DFT results

tetragonal Ga4Sb3As(110) (space group I-42m) by r2SCAN+rVV10 → surface formation energy 0.7 J/m²
tetragonal BaSrCaH4Cl2(102) (space group P4/nmm) by r²SCAN → surface formation energy 0.4 J/m²
tetragonal NiSb2O6(210) (space group P4_2/mnm) by r2SCAN+U (remark: may be polar) → surface formation energy 1.6 J/m²
tetragonal Rb2AgTaO4(211) (space group P4/mmm) by r²SCAN → surface formation energy 0.6 J/m²
monoclinic CrWO4(110) (space group P2_1/c) by r2SCAN+U → surface formation energy 1.2 J/m²
rhombohedral LaB2C(01-12) (space group R-3m) by r²SCAN → surface formation energy 1.1 J/m²
Ca3InO (space group Pm-3m), (110) surface by r²SCAN → surface formation energy 0.9 J/m²
Ti2Ge2F15 (space group P3), (0001) surface by r2SCAN+U+rVV10 (remark: perhaps lowered by a distortion) → surface formation energy 0.2 J/m²
Sr12Ga8Al6O32Te (space group I-4), (310) surface by r²SCAN → surface formation energy 1.0 J/m²
orthorhombic NiRh2Bi6(010) (space group Pnnm), no spin by r²SCAN → surface formation energy 0.8 J/m²
FePd3 (space group P4/mmm), (001) surface by r²SCAN → surface formation energy 1.6 J/m²
defect chalcopyrite CdAl2Te4(101) by r2SCAN+rVV10 (remark: may be polar) → surface formation energy 0.5 J/m²